Computed values

compound; symmetry; case; method; remark; result
Al1 Nb1 O4; #13; -; SOGGA; -; volume 10 Å³/atom
Bi1 Ga2 In2 P3; #160; -; DFT (PBEsol); -; "density of states within about 0.2 eV of the Fermi level 0.090 states/eV per atom; shear modulus (Hill average) 29.70 GPa; Young's modulus (Hill average) 76.64 GPa; elastic constant C11 104.8 GPa; elastic constant C12 42.78 GPa; elastic constant C13 34.03 GPa"
Ge1 Si1 Sn1; #12; -; hybrid DFT (HSE06); without LO-TO splitting; highest zone-center phonon 436 cm-1
Ga2 In2 N5 Sc1; #44; -; PET-MAD-S 1.6+D3(BJ) (machine-learned potential); -; volume 13 Å³/atom
Al2 P1 Sb1; #160; at 4 GPa; SOGGA11-X; -; calculated band gap 2.6 eV
Au1 Cu1 Hf1 In1; #216; -; DFT (PBEsol); -; resistivity at 300 K 21 μΩ cm
Cd4Zn3S5Te2; R3m; -; hybrid DFT (HSE06); -; calculated band gap 0.5 eV
PtRh2Cd; Cmmm; -; r²SCAN+SOC; -; formation energy -0.1 eV/atom
Al1 La1 Li2 O4; #121; +2.4% biaxial strain in the (110) plane; PBE0; -; calculated band gap 7.1 eV
B1 Ir1; #62; -; TM; -; volume 11 Å³/atom
Ca1 H1 In1 Sn1; #156; -; rSCAN; -; hole mass (harmonic mean over directions) 0.113 m_e
HgCdSn2Se4; C2/m; -; DFT (PBEsol); -; formation energy -0.4 eV/atom
Cu1 Sb1 Zn1; #63; -; HISS+SOC; -; calculated band gap 0.0 eV
Al1 Hf1 Rh1 Ru1; #216; -; PET-OMAD-S (machine-learned potential); -; "shear modulus (Hill average) 106.2 GPa; Young's modulus (Hill average) 270.8 GPa; elastic constant C11 352.3 GPa; elastic constant C12 124.7 GPa; elastic constant C44 101.4 GPa; Poisson's ratio (Hill average) 0.275"
Co3 Ru1 Y2; #166; -; MACE-MPA-0 (machine-learned potential); -; volume 16 Å³/atom
Cd1 O2 Zn1; #123; +2.4% uniaxial strain along [001]; vdW-DF2; without LO-TO splitting; highest zone-center phonon 389 cm-1